Simulation summary

At the HSE06 level, a phosphorus-for-oxygen substitution in rhombohedral barium titanate (space group R3m) shows a shortest P–O bond length, q = +7 of 1.52 angstrom, an off-centre displacement of the P atom at charge +7 of 1.07 angstrom, a shortest P–O bond length, q = +5 of 1.54 angstrom, an off-centre displacement of the P atom at charge +5 of 1.52 angstrom, a shortest P–O bond length, q = +3 of 1.63 angstrom and an off-centre displacement of the P atom at charge +3 of 1.19 angstrom.